First-principles data

Calculations on an oxygen monovacancy paired with gallium substituting for aluminum in α-Al2O3 (charge +1, spin 1/2, about C1 symmetry, nucleus: Al with 5 O at 1.83 to 1.94 Å, 3.3 Å from the atom with the most spin) with DFT-HSE06 (remark: this charge is never the stable one; the isotropic part lacks core polarization) yield a principal ²⁷Al hyperfine value (smallest in size) of 61.0 MHz, a principal ²⁷Al hyperfine value (middle in size) of 61.1 MHz and a principal ²⁷Al hyperfine value (largest in size) of 86.1 MHz.